Calculated properties

| crystal | symmetry | functional | remark | formation enthalpy [eV atom⁻¹] |
|---|---|---|---|---|
| Cs2TeO4 | I4/mmm | DFT-LDA | doubtful: it includes the strain energy of another functional's geometry | -1.67 |
| TiV2MoO6 | R3 | DFT (PBEsol) | - | -2.35 |
| ZnTa2O6 | C2/m | r²SCAN+D3(BJ) | - | -2.72 |
| CaNi4O8 | R-3m | DFT-LDA | doubtful: it includes the strain energy of another functional's geometry | -1.37 |
| PbGaAlSe4 | P4/nbm | MACE-MPA-0 (machine-learned potential) | - | -0.70 |
| PdNi2Al | P4/mmm | r²SCAN+rVV10 | - | -0.45 |
| PNbO4 | Cmcm | DFT (r2SCAN) | - | -2.22 |
| Nb3P2 | P4/mbm | AM05 | doubtful: it includes the strain energy of another functional's geometry | -0.88 |